Computed values

transition-state theory on RPBE with r2SCAN+rVV10's prefactor run on isolated Ru adatom on Cu(111) whose top layer contains Pd at a fraction of 1/4 (remark: not checked against measurements; the added element's arrangement is assumed) finished: site-to-site jump frequency per path along the easiest direction at 25 °C = 2.6e+09 s⁻¹, site-to-site jump frequency per path along the easiest direction at 100 °C = 9.5e+09 s⁻¹, site-to-site jump frequency per path along the easiest direction at 250 °C = 4.1e+10 s⁻¹
transition-state theory on rev-vdW-DF2 with r2SCAN+rVV10's prefactor run on isolated Rh adatom on Mo(110) with a 0.5 ML (2×1) overlayer of O occupying threefold hollow sites (remark: the same calculation in r2SCAN+rVV10 missed its lab check on barriers; the adatom is metastable, as it's lower once it enters or rearranges the surface) finished: site-to-site jump frequency per path along the easiest direction at 25 °C = 0.031 s⁻¹, site-to-site jump frequency per path along the easiest direction at 100 °C = 20 s⁻¹, site-to-site jump frequency per path along the easiest direction at 250 °C = 31000 s⁻¹, site-to-site jump frequency per path along the easiest direction at 400 °C = 1.8e+06 s⁻¹
transition-state theory on r2SCAN+rVV10 run on isolated Ru adatom on W(110) whose top layer contains Si at a fraction of 1/4 (remark: not checked against measurements; the added element's arrangement is assumed) finished: site-to-site jump frequency per path along the easiest direction at 25 °C = 2.4e-07 s⁻¹, site-to-site jump frequency per path along the easiest direction at 100 °C = 0.0017 s⁻¹, site-to-site jump frequency per path along the easiest direction at 250 °C = 40 s⁻¹, site-to-site jump frequency per path along the easiest direction at 400 °C = 11000 s⁻¹
transition-state theory on RPBE with r2SCAN+rVV10's prefactor run on one Pd atom adsorbed on two epitaxial Pd monolayers constrained to the in-plane lattice of their Ru(0001) substrate (remark: not checked against measurements; the added element's arrangement is assumed) finished: site-to-site jump frequency per path along the easiest direction at 25 °C = 5e+10 s⁻¹
transition-state theory on RPBE with r2SCAN+rVV10's prefactor run on adsorbed Al monomer on TiN(111) with a full NH overlayer that continues the N sublattice (remark: the same calculation in r2SCAN+rVV10 missed its lab check on barriers; an idealized termination) finished: site-to-site jump frequency per path along the easiest direction at 25 °C = 82 s⁻¹, site-to-site jump frequency per path along the easiest direction at 100 °C = 13000 s⁻¹, site-to-site jump frequency per path along the easiest direction at 250 °C = 4e+06 s⁻¹, site-to-site jump frequency per path along the easiest direction at 400 °C = 9.8e+07 s⁻¹
transition-state theory on RPBE with PBEsol's prefactor run on single rhodium adatom on rhodium (111) with zirconium on a quarter of the top-layer lattice sites (remark: not checked against measurements; the added element's arrangement is assumed) finished: site-to-site jump frequency per path along the easiest direction at 25 °C = 3.8e+07 s⁻¹, site-to-site jump frequency per path along the easiest direction at 100 °C = 3.4e+08 s⁻¹, site-to-site jump frequency per path along the easiest direction at 250 °C = 4.1e+09 s⁻¹, site-to-site jump frequency per path along the easiest direction at 400 °C = 1.6e+10 s⁻¹
transition-state theory on r2SCAN+rVV10 with PBEsol's prefactor run on isolated Ru atom adsorbed on Ir(111) covered by two pseudomorphic Rh overlayers (remark: not checked against measurements; the program warned about an electronic state; functionals disagree on its spin; the slab's magnetism may be an artefact; the added element's arrangement is assumed) finished: site-to-site jump frequency per path along the easiest direction at 25 °C = 9.8e+08 s⁻¹, site-to-site jump frequency per path along the easiest direction at 100 °C = 5.3e+09 s⁻¹, site-to-site jump frequency per path along the easiest direction at 250 °C = 3.6e+10 s⁻¹, site-to-site jump frequency per path along the easiest direction at 400 °C = 1e+11 s⁻¹